Simulation summary

r²SCAN run on AlNb3CN3 (Pmm2) finished: mean density of states in a window of roughly ±0.4 eV centred on EF = 0.320 states/eV per atom
GGA-PBEsol run on ordered Zr0.5Ti0.5N (Pm), point defect Hf_Ti (site 1 of 3), 1 in 6 finished: mean density of states in a window of roughly ±0.4 eV centred on EF = 0.395 states/eV per atom
GGA-PBEsol run on ordered Hf0.6Ti0.4N (Immm) finished: mean density of states in a window of roughly ±0.4 eV centred on EF = 0.406 states/eV per atom
r²SCAN run on HfTaNb2N4 (P3m1), neutral Nb vacancy (site 2 of 2), 32-atom cell finished: mean density of states in a window of roughly ±0.4 eV centred on EF = 0.271 states/eV per atom
DFT-LDA run on Si4GeC3 (P-43m) (remark: doubtful) finished: mean density of states in a window of roughly ±0.4 eV centred on EF = 0.115 states/eV per atom
r²SCAN+D3(BJ)-ATM run on Al5Mo (P-1), point defect Ge_Al (next to 9 Al and 3 Mo), 1 in 30 finished: mean density of states in a window of roughly ±0.4 eV centred on EF = 0.262 states/eV per atom
GGA-PBE run on tetragonal WSi2 finished: mean density of states in a window of roughly ±0.4 eV centred on EF = 0.139 states/eV per atom
GGA-PBE run on HfMgB4 (Pmmm) finished: mean density of states in a window of roughly ±0.4 eV centred on EF = 0.210 states/eV per atom
PBE+D3(BJ) run on TaMoS4 (P-6m2), Cl substituting for S (next to 3 Mo), 6.25% Cl finished: mean density of states in a window of roughly ±0.4 eV centred on EF = 0.436 states/eV per atom
r²SCAN run on ZrP (Fm-3m), point defect V_Zr×, 32-atom cell finished: mean density of states in a window of roughly ±0.4 eV centred on EF = 0.432 states/eV per atom
GGA-PBEsol run on Os (P63/mmc), under +1.5% of biaxial strain in the (0001) plane finished: mean density of states in a window of roughly ±0.4 eV centred on EF = 0.581 states/eV per atom
GGA-PBE run on FeCdO2 (R-3m), point defect N_O, 25% N finished: mean density of states in a window of roughly ±0.4 eV centred on EF = 0.717 states/eV per atom, spin polarization near the Fermi level = -64.31 %, total spin magnetic moment of the cell = 7.743 μ_B, largest atomic spin magnetic moment = 3.692 μ_B
GGA-PBEsol run on In3Pt2Mg (R3m), point defect B_i×, 24-atom cell finished: mean density of states in a window of roughly ±0.4 eV centred on EF = 0.401 states/eV per atom
optB88-vdW run on Hf4CN3 (R-3m) finished: mean density of states in a window of roughly ±0.4 eV centred on EF = 0.265 states/eV per atom
GGA-PBEsol run on ReMoS2Te2 (Imm2), point defect Sb_S (next to 2 Mo and 1 Re), 25% Sb finished: mean density of states in a window of roughly ±0.4 eV centred on EF = 0.485 states/eV per atom
r²SCAN+D3(BJ)-ATM run on Nb2Si3C5 (Imm2) finished: mean density of states in a window of roughly ±0.4 eV centred on EF = 0.475 states/eV per atom